compound	symmetry	method	remark	result
ZrSi₂ (010) grown on InAs (110)	-	r2SCAN+rVV10	this method failed a lab check: work of separation	work of separation W_sep 1.86 J m⁻²
P63/mmc Ta2AlC(0001) on F-43m CdTe(110)	-	r2SCAN+rVV10	this method failed a lab check: work of separation	work of separation W_sep 2.10 J m⁻²
Al (111)/BeAl₂O₄ (100)	-	r2SCAN+rVV10 with HSE06 band edges	-	electron barrier height 4.09 eV
BN/SnSe₂ van der Waals heterostructure	-	r2SCAN+rVV10 with HSE06 band edges	-	conduction band offset Ec(BN) − Ec(SnSe₂) 3.97 eV
Zr (0001) grown on ScAl₃C₃ (10-10)	-	r2SCAN+rVV10	this method failed a lab check: work of separation	work of separation W_sep 2.01 J m⁻²
Au/Mo interface	-	DFT (r2SCAN)	-	interface energy 0.828 J m⁻²; ideal work of separation 3.09 J m⁻²
RbHoS₂ (11-20) grown on GeSe (100)	-	r2SCAN+rVV10	-	work of separation W_sep 0.495 J m⁻²; shortest interatomic distance across the interface 2.39 angstrom; interface dipole Δ -1.20 eV
Mg₂NF (001) grown on InP (100)	-	r2SCAN+rVV10 with HSE06 band edges	-	valence band offset Ev(Mg₂NF) − Ev(InP) -0.981 eV; conduction band offset Ec(Mg₂NF) − Ec(InP) 1.31 eV
ZnPtF₆ (01-12) grown on ZnO (10-10)	-	r2SCAN+rVV10 with HSE06 band edges	-	valence band offset Ev(ZnPtF₆) − Ev(ZnO) -1.21 eV; conduction band offset Ec(ZnPtF₆) − Ec(ZnO) 0.538 eV
CdBr₂/PtTeS van der Waals heterostructure	-	r2SCAN+rVV10 with HSE06 band edges	-	conduction band offset Ec(CdBr₂) − Ec(PtTeS) 1.73 eV
I-42d ZnSiAs2(100) on P63mc ZnO(11-20)	-	r2SCAN+rVV10 with HSE06 band edges	-	valence band offset Ev(ZnSiAs₂) − Ev(ZnO) 2.21 eV; conduction band offset Ec(ZnSiAs₂) − Ec(ZnO) 1.38 eV
Ti₂NbGa	Cmcm	DFT (r2SCAN)	-	W_adh with Cu(001) (DFT, r²SCAN) 2.69 J m⁻²; interface energy γ_int with the (001) face of copper from r²SCAN 1.32 J m⁻²; wetting ratio Wad/2γ with Cu(001) (r²SCAN) 0.77